Crystal	Symmetry	System	experiment	Theory	Remark	Result
Y3PdZn2	P4/mmm	neutral N interstitial, 24-atom cell	-	DFT-r2SCAN	-	density of electronic states g(E) within roughly 0.4 eV on either side of the Fermi level 0.587 states/eV per atom
Pt4Y2Ge3Si	P-4m2	neutral H interstitial, 30-site supercell	-	DFT-r2SCAN	-	density of electronic states g(E) within roughly 0.4 eV on either side of the Fermi level 0.357 states/eV per atom
orthorhombic germanium monosulfide	Pnma	Sn dopant on a Ge site, 1 of 16 replaced	-	r2SCAN+rVV10	-	lattice parameter along the a axis 10.65 Å; lattice constant b 3.622 Å; lattice constant c 4.443 Å; mean distance between the dopant and its 3 nearest neighbours 2.631 Å; lattice volume change on a per-atom basis 1.106 %
ordered Mg0.75Zn0.25O	C2/c	Cu dopant on a Zn site, 1 of 4 replaced	-	DD-PBE0	doubtful	calculated widest DOS gap near the Fermi level E_F 4.654 eV
beta-TaNO	-	Cr dopant on a Ta site, 1 of 8 replaced	undoped TaNO (P21/c): band gap 2.5 eV (approximate value)	DFT-r2SCAN	doubtful	calculated widest DOS gap near the Fermi level E_F 1.033 eV
RhTa4Zr4	I4/mmm	-	-	DFT-HSE06	-	mean atomic volume 19.3 Å3/atom
AlGa3N3P	Pm	O dopant on a N site (site 1 of 3), 1 of 12 replaced	-	r2SCAN+D3(BJ)	-	calculated occupied-unoccupied gap 0.000 eV
CuCo2Nb3	P4/mmm	-	-	DFT-r2SCAN	-	lattice parameter along the a axis 2.749 Å; lattice constant c 11.26 Å; theoretical density 8.984 g/cc; average nearest-neighbor distance 2.661 Å; average distance d_avg from Nb to the 12 nearest atoms 2.718 Å
Al3Ga2PdMg3	P31m	neutral Mg vacancy defect, 27-site supercell	-	DFT-PBEsol	-	density of electronic states g(E) within roughly 0.4 eV on either side of the Fermi level 0.375 states/eV per atom
AlGaHgS3Se	P1	-	-	DFT-r2SCAN	-	mean atomic volume 23.6 Å3/atom
In3Al3P2Sb4	P1	neutral P-on-Al antisite (site 1 of 3), 24-atom cell	-	DFT-r2SCAN	-	avg. 1NN radial relaxation around the defect (+ outward, − inward) 0.026 Å; largest displacement of a host atom 0.243 Å
Sn5Hf3B4N4	Cm	-	-	MS0	doubtful: it includes the strain energy of another functional's geometry	mixing energy relative to Hf2BN and Sn2BN in the Cmcm structure 36.75 meV/atom